Sc$_2$ErLi$_3$Se$_6$ (C2/m) by r²SCAN → m*$_h$,b 0.68 m₀, valence-band hole effective mass at an angle of 2° to a 0.70 m₀, hole effective mass m$_h$* at 2° from the (001) normal 1.0 m₀
BaNaAsS$_3$ (P2$_1$/c) by r2SCAN+rVV10 → m*$_h$,b 2.6 m₀, effective mass of holes at an angle of 19° to [10$\bar{1}$] 2.7 m₀, effective mass of holes at an angle of 4° to [101] 5.1 m₀